crystal & symmetry & case & functional & volume [Å³ per atom] \\
\hline
NbRuCoAl & P4mm & +1% uniaxial strain along [001] & PBE & 14.1 \\
LuYCo$_4$ & F-43m & -1% axial strain in the [110] direction & PBE & 15.0 \\